Calculated properties

Crystal & System & Method & Remark & log10(R_W(110)/R_SiO$_2$) for uptake at 150 °C & log10(R_W(110)/R_SiO$_2$) for uptake at 250 °C & log10(R_W(110)/R_SiO$_2$) for uptake at 350 °C \\
\hline
pristine W(110) compared to a-SiO$_2$ with a surface OH density of 4.1 per nm² & initial uptake of isopropoxodimethylaluminium after the inhibitor acetylacetone (enol) (100 Pa; a layer with a one-molecule gap in each cell wherever it stays), precursor pressure of 10 Pa & transition-state theory on r2SCAN+rVV10 (no better than guessing on published processes) & this method missed its lab check on sticking probabilities; first steps on ideal surfaces, not a film's selectivity; one patch of a glass that a learned potential made; the reference surface relaxed to a lower form; the slab has a lower form; this approach missed its lab check on selectivity; uptake on SiO2 may be too high; uptake on W(110) may be too high & 0.0 & 0.0 & 0.0 \\